crystal	space group	case	theory	remark	result
W-Rh compound WRh₃	P6₃/mmc, No. 194	-	PBEsol + Boltzmann transport	the same calculation in r2SCAN missed its lab check	phonon-limited resistivity at 673 K (along a) 46.4 μΩ cm; phonon-limited resistivity at 673 K (along c) 38.4 μΩ cm; phonon-limited resistivity at 673 K (averaged over directions) 43.4 μΩ cm
D022 Al3Hf	I4/mmm	D022 structure	r2SCAN + Boltzmann transport	this method missed its lab check	phonon-limited resistivity at 673 K (along a) 22.6 μΩ cm; phonon-limited resistivity at 673 K (along c) 24.6 μΩ cm; phonon-limited resistivity at 673 K (averaged over directions) 23.3 μΩ cm
orthorhombic Ni₃Sb	-	a < b setting	r2SCAN + spin-orbit coupling + Boltzmann transport	the same calculation in r2SCAN missed its lab check	phonon-limited resistivity at 673 K (along a) 21.5 μΩ cm; phonon-limited resistivity at 673 K (along b) 36.5 μΩ cm; phonon-limited resistivity at 673 K (along c) 28.1 μΩ cm; phonon-limited resistivity at 673 K (averaged over directions) 27.4 μΩ cm
cuprostibite (dicopper antimonide)	-	-	PBEsol + Boltzmann transport	the same calculation in r2SCAN missed its lab check	phonon-limited resistivity at 673 K (along a) 19.6 μΩ cm; phonon-limited resistivity at 673 K (along c) 23.6 μΩ cm; phonon-limited resistivity at 673 K (averaged over directions) 20.8 μΩ cm
α-Al₃Y	-	-	PBEsol + Boltzmann transport	the same calculation in r2SCAN missed its lab check	phonon-limited resistivity at 673 K (along a) 59.2 μΩ cm; phonon-limited resistivity at 673 K (along c) 29.1 μΩ cm; phonon-limited resistivity at 673 K (averaged over directions) 44.0 μΩ cm
Ta-Be compound Ta₃Be₂	P4/mbm, No. 127	-	r2SCAN + spin-orbit coupling + Boltzmann transport	the same calculation in r2SCAN missed its lab check; the phonons aren't converged; the mean free path is too short for Boltzmann transport to be reliable	phonon-limited resistivity at 673 K (along a) 102 μΩ cm; phonon-limited resistivity at 673 K (along c) 53.1 μΩ cm; phonon-limited resistivity at 673 K (averaged over directions) 77.9 μΩ cm
Ta₂AlC MAX phase	P6₃/mmc, No. 194	-	r2SCAN + spin-orbit coupling + Boltzmann transport	the same calculation in r2SCAN missed its lab check	phonon-limited resistivity at 673 K (along a) 29.3 μΩ cm; phonon-limited resistivity at 673 K (along c) 203 μΩ cm; phonon-limited resistivity at 673 K (averaged over directions) 40.9 μΩ cm
yttrium copper silicide (YCu₂Si₂)	I4/mmm, No. 139	-	r2SCAN + spin-orbit coupling + Boltzmann transport	the same calculation in r2SCAN missed its lab check	phonon-limited resistivity at 673 K (along a) 24.3 μΩ cm; phonon-limited resistivity at 673 K (along c) 24.0 μΩ cm; phonon-limited resistivity at 673 K (averaged over directions) 24.2 μΩ cm
lutetium palladium silicide (LuPd₂Si₂)	I4/mmm, No. 139	-	r2SCAN + Boltzmann transport	this method missed its lab check	phonon-limited resistivity at 673 K (along a) 53.0 μΩ cm; phonon-limited resistivity at 673 K (along c) 22.9 μΩ cm; phonon-limited resistivity at 673 K (averaged over directions) 36.9 μΩ cm
Al-Ca compound Al₄Ca	I4/mmm, No. 139	-	r2SCAN + Boltzmann transport	this method missed its lab check	phonon-limited resistivity at 673 K (along a) 43.0 μΩ cm; phonon-limited resistivity at 673 K (along c) 108 μΩ cm; phonon-limited resistivity at 673 K (averaged over directions) 53.8 μΩ cm
hcp elemental lead	P6₃/mmc, No. 194	-	r2SCAN + Boltzmann transport	the phonons aren't converged; the lattice has imaginary phonons at 295 K in one or more functionals; the mean free path is too short for Boltzmann transport to be reliable	phonon-limited resistivity at 673 K (along a) 63.4 μΩ cm; phonon-limited resistivity at 673 K (along c) 56.9 μΩ cm; phonon-limited resistivity at 673 K (averaged over directions) 61.1 μΩ cm
CaNiN	P42/mmc	-	r2SCAN + Boltzmann transport	this method missed its lab check	phonon-limited resistivity at 673 K (along a) 7.57 μΩ cm; phonon-limited resistivity at 673 K (along c) 317 μΩ cm; phonon-limited resistivity at 673 K (averaged over directions) 11.2 μΩ cm
CrB-type HfAl	-	-	r2SCAN + Boltzmann transport	this method missed its lab check	phonon-limited resistivity at 673 K (along a) 33.3 μΩ cm; phonon-limited resistivity at 673 K (along b) 94.7 μΩ cm; phonon-limited resistivity at 673 K (along c) 81.2 μΩ cm; phonon-limited resistivity at 673 K (averaged over directions) 56.7 μΩ cm
YNi2Si2	I4/mmm	-	r2SCAN + spin-orbit coupling + Boltzmann transport	the same calculation in r2SCAN missed its lab check	phonon-limited resistivity at 673 K (along a) 47.1 μΩ cm; phonon-limited resistivity at 673 K (along c) 26.6 μΩ cm; phonon-limited resistivity at 673 K (averaged over directions) 37.5 μΩ cm
CaCu5-type YCu5	P6/mmm	-	PBEsol + Boltzmann transport	the same calculation in r2SCAN missed its lab check	phonon-limited resistivity at 673 K (along a) 33.8 μΩ cm; phonon-limited resistivity at 673 K (along c) 14.6 μΩ cm; phonon-limited resistivity at 673 K (averaged over directions) 23.5 μΩ cm
theta-CuGa₂	P4/mmm, No. 123	-	RPBE + Boltzmann transport	the same calculation in r2SCAN missed its lab check	phonon-limited resistivity at 673 K (along a) 19.9 μΩ cm; phonon-limited resistivity at 673 K (along c) 23.7 μΩ cm; phonon-limited resistivity at 673 K (averaged over directions) 21.0 μΩ cm
Zr-Au compound ZrAu₃	Pmmn, No. 59	a < b setting	PBEsol + Boltzmann transport	the same calculation in r2SCAN missed its lab check	phonon-limited resistivity at 673 K (along a) 66.1 μΩ cm; phonon-limited resistivity at 673 K (along b) 39.4 μΩ cm; phonon-limited resistivity at 673 K (along c) 90.5 μΩ cm; phonon-limited resistivity at 673 K (averaged over directions) 58.2 μΩ cm
molybdenum cobalt boride (Mo₂CoB₂)	Immm, No. 71	-	PBEsol + Boltzmann transport	the same calculation in r2SCAN missed its lab check	phonon-limited resistivity at 673 K (along a) 51.6 μΩ cm; phonon-limited resistivity at 673 K (along b) 38.3 μΩ cm; phonon-limited resistivity at 673 K (along c) 65.6 μΩ cm; phonon-limited resistivity at 673 K (averaged over directions) 49.4 μΩ cm
Pd-Bi compound PdBi	P6₃/mmc, No. 194	-	r2SCAN + Boltzmann transport	this method missed its lab check	phonon-limited resistivity at 673 K (along a) 24.4 μΩ cm; phonon-limited resistivity at 673 K (along c) 31.2 μΩ cm; phonon-limited resistivity at 673 K (averaged over directions) 26.4 μΩ cm
rhodium silicide (Rh₂Si)	Pnma, No. 62	-	PBEsol + Boltzmann transport	the same calculation in r2SCAN missed its lab check; the mean free path is too short for Boltzmann transport to be reliable	phonon-limited resistivity at 673 K (along a) 98.5 μΩ cm; phonon-limited resistivity at 673 K (along b) 123 μΩ cm; phonon-limited resistivity at 673 K (along c) 84.8 μΩ cm; phonon-limited resistivity at 673 K (averaged over directions) 99.8 μΩ cm
yttrium cobalt boride (YCo₂B₂)	I4/mmm, No. 139	-	r2SCAN + Boltzmann transport	this method missed its lab check	phonon-limited resistivity at 673 K (along a) 39.2 μΩ cm; phonon-limited resistivity at 673 K (along c) 26.3 μΩ cm; phonon-limited resistivity at 673 K (averaged over directions) 33.7 μΩ cm
Sc-Cu compound ScCu₂	I4/mmm, No. 139	-	PBEsol + Boltzmann transport	the same calculation in r2SCAN missed its lab check	phonon-limited resistivity at 673 K (along a) 26.0 μΩ cm; phonon-limited resistivity at 673 K (along c) 32.9 μΩ cm; phonon-limited resistivity at 673 K (averaged over directions) 28.0 μΩ cm
lutetium nickel germanide (LuNi₂Ge₂)	I4/mmm, No. 139	-	RPBE + Boltzmann transport	the same calculation in r2SCAN missed its lab check	phonon-limited resistivity at 673 K (along a) 73.7 μΩ cm; phonon-limited resistivity at 673 K (along c) 37.4 μΩ cm; phonon-limited resistivity at 673 K (averaged over directions) 55.6 μΩ cm
Li-Ir compound LiIr	P-6m2, No. 187	-	r2SCAN + Boltzmann transport	this method missed its lab check	phonon-limited resistivity at 673 K (along a) 15.4 μΩ cm; phonon-limited resistivity at 673 K (along c) 3890 μΩ cm; phonon-limited resistivity at 673 K (averaged over directions) 23.0 μΩ cm
D022-TiGa3	I4/mmm	-	RPBE + Boltzmann transport	the same calculation in r2SCAN missed its lab check	phonon-limited resistivity at 673 K (along a) 32.2 μΩ cm; phonon-limited resistivity at 673 K (along c) 35.9 μΩ cm; phonon-limited resistivity at 673 K (averaged over directions) 33.3 μΩ cm
Cu-Sn compound Cu₃Sn	P6₃/mmc, No. 194	-	RPBE + Boltzmann transport	the same calculation in r2SCAN missed its lab check	phonon-limited resistivity at 673 K (along a) 20.8 μΩ cm; phonon-limited resistivity at 673 K (along c) 17.8 μΩ cm; phonon-limited resistivity at 673 K (averaged over directions) 19.7 μΩ cm
α-ThSi2-type LaSi2	I41/amd	-	r2SCAN + Boltzmann transport	this method missed its lab check	phonon-limited resistivity at 673 K (along a) 52.6 μΩ cm; phonon-limited resistivity at 673 K (along c) 55.8 μΩ cm; phonon-limited resistivity at 673 K (averaged over directions) 53.6 μΩ cm
zirconium cobalt silicide (ZrCo₂Si₂)	I4/mmm, No. 139	-	RPBE + Boltzmann transport	the same calculation in r2SCAN missed its lab check	phonon-limited resistivity at 673 K (along a) 49.9 μΩ cm; phonon-limited resistivity at 673 K (along c) 20.6 μΩ cm; phonon-limited resistivity at 673 K (averaged over directions) 33.8 μΩ cm
Nb2AlC MAX phase	P63/mmc	-	RPBE + Boltzmann transport	the same calculation in r2SCAN missed its lab check	phonon-limited resistivity at 673 K (along a) 33.9 μΩ cm; phonon-limited resistivity at 673 K (along c) 148 μΩ cm; phonon-limited resistivity at 673 K (averaged over directions) 45.7 μΩ cm
RhSi (rhodium monosilicide)	Pnma, No. 62	-	RPBE + Boltzmann transport	the same calculation in r2SCAN missed its lab check	phonon-limited resistivity at 673 K (along a) 579 μΩ cm; phonon-limited resistivity at 673 K (along b) 65.8 μΩ cm; phonon-limited resistivity at 673 K (along c) 182 μΩ cm; phonon-limited resistivity at 673 K (averaged over directions) 134 μΩ cm
Cu2Cd Laves phase	P63/mmc	-	r2SCAN + Boltzmann transport	this method missed its lab check	phonon-limited resistivity at 673 K (along a) 14.9 μΩ cm; phonon-limited resistivity at 673 K (along c) 19.3 μΩ cm; phonon-limited resistivity at 673 K (averaged over directions) 16.1 μΩ cm
L11 PtCu	R-3m, No. 166	-	r2SCAN + Boltzmann transport	this method missed its lab check	phonon-limited resistivity at 673 K (along a) 6.80 μΩ cm; phonon-limited resistivity at 673 K (along c) 10.9 μΩ cm; phonon-limited resistivity at 673 K (averaged over directions) 7.77 μΩ cm